Q: What does harmonic transition-state theory on rev-vdW-DF2 give for the reaction MoH2Cp2* → MoH2(cyclo[CCHCHCHCH])(Cp)* + H* on Mo(321) precovered with 10.8 NH per nm² (1.67 nm² of surface per periodic cell) (remark: this method missed its lab check on clean surfaces' barriers; may be too fast, as any rise to the separated fragments isn't counted)?
A: The log10(s<sub>r</sub>) at 300 °C, with s<sub>r</sub> the reactive sticking coefficient without blocking by the layer is -7.1.

Q: What does harmonic transition-state theory on r2SCAN+rVV10//rev-vdW-DF2 give for CH<sub>3</sub>CH(CH<sub>3</sub>)OH* → CH<sub>3</sub>CH(CH<sub>3</sub>)O* + H* on Rh(111) with 2.5 Me-amd per nm² (1.57 nm² cell, Me-amd: N,N'-dimethylacetamidinate) (remark: the same calculation in rev-vdW-DF2 missed its lab check on clean surfaces' barriers; any barrier to entering the layer is left out; the slab's lower magnetic state isn't used; may be too fast, as any rise to the separated fragments isn't counted)?
A: The log10(s<sub>r</sub>) at 300 °C, with s<sub>r</sub> the reactive sticking coefficient without blocking by the layer is -0.6.

Task: estimate the harmonic transition-state theory on RPBE//rev-vdW-DF2 result for the reaction HCOOH* → HCO* + OH* on Ru(0001) precovered with 2.9 tmm per nm² (1.02 nm² cell, tmm: trimethylenemethane) (remark: any barrier to entering the layer is left out).
Answer: log10(s<sub>r</sub>) at 300 °C, with s<sub>r</sub> the reactive sticking coefficient without blocking by the layer -15.9

Task: estimate the harmonic transition-state theory on rev-vdW-DF2 result for the reaction SiHCl<sub>3</sub>* → SiCl<sub>3</sub>* + H* on Ni/Si-terminated NiSi(111) precovered with 1.9 (EtCp) per nm² (1.54 nm² of surface per periodic cell) (remark: this method missed its lab check on clean surfaces' barriers; any barrier to entering the layer is left out; the saddle is mainly another motion than the bond's breaking; may be too fast, as any rise to the separated fragments isn't counted).
Answer: log10(s<sub>r</sub>) at 300 °C, with s<sub>r</sub> the reactive sticking coefficient without blocking by the layer -2.1

Q: What does harmonic transition-state theory on optB88-vdW//rev-vdW-DF2 give for Si<sub>2</sub>Cl<sub>6</sub>* dissociation to 2 SiCl<sub>3</sub>* on the Si-terminated (112) surface of tetragonal MoSi<sub>2</sub> with 9.7 O adatoms per nm² (1.24 nm² of surface per periodic cell) (remark: the same calculation in rev-vdW-DF2 missed its lab check on clean surfaces' barriers; the surface itself rearranges; counts from the reactant's rearranged layer; the top may be too high, as its layer is in a higher form than the reactant's; the search may have missed a lower arrangement of the layer; may include a further rebuilding of the surface; a lower path may have been missed; only an estimate, as no saddle converged; may be too fast, as any rise to the separated fragments isn't counted)?
A: The log10(s<sub>r</sub>) at 300 °C, with s<sub>r</sub> the reactive sticking coefficient without blocking by the layer is -13.9.